Ti2SiGe [C2/m], (010) surface, 3.6 Å film; r2SCAN; average nearest-neighbour interatomic distance: 2.609 Å; slab thickness between the outermost nuclei: 2.260 Å; smallest interatomic separation: 2.536 Å
tetragonal WO3 [P4/ncc], (100) surface, 7.9 Å film; PBEsol; E_vac − E_CBM: 6.67 eV [expt.: WO3 (P21/c): electron affinity 6.4 eV]
Al5Ga3C2O8 [#1]; PBEsol; theoretical density: 3.535 g/cm³; average nearest-neighbour interatomic distance: 1.823 Å; a-axis lattice constant: 5.222 Å; b-axis lattice constant: 5.226 Å; unit-cell parameter c: 9.219 Å; average bond length from Al to its 4 closest atoms: 1.842 Å
CdZnTe2 [P-4m2], neutral Cd vacancy, 32-atom cell; PBEsol (remark: doubtful: the moment doesn't fit the electron count, so bands are partly filled on this k-mesh); cell spin magnetic moment: 0.620 μB; highest spin magnetic moment among all atomic sites: 0.046 μB